DFT results

We ran rev-vdW-DF2 on atomic O adsorbed on Ir(111) precovered with 7.8 CO per nm² (1.03 nm² cell) and found that its q_Bader(ads) is -0.77 e, its ΔΦ_ads is 0.02 eV and its highest harmonic vibrational frequency of the adsorbate is 498 cm-1.

When Ni(CH3CH(CH3)NCHCHNC(CH3)CH3) adsorbed on Al-terminated Ni2Al3(10-11) is calculated with rev-vdW-DF2, the q_Bader(ads) is -3.26 e, the adsorbate-induced work function change, one adsorbate per 1.93 nm² is -0.17 eV and the highest harmonic vibrational frequency of the adsorbate is 3062 cm-1.

We ran rev-vdW-DF2 on adsorbed CH₃CC on Co/Si-terminated CoSi₂(110) and found that its q_Bader(ads) is -1.44 e, its adsorbate-induced work function change, one adsorbate per 1.21 nm² is -0.35 eV and its highest harmonic vibrational frequency of the adsorbate is 3023 cm-1.

We ran rev-vdW-DF2 on CH₃N(CH₃)CH₂CHN(CH₃)CH₃(ads) on NiAl(100) with Al termination and found that its q_Bader(ads) is -1.07 e, its adsorbate-induced work function change, one adsorbate per 1.0 nm² is -1.55 eV and its highest harmonic vibrational frequency of the adsorbate is 3020 cm-1.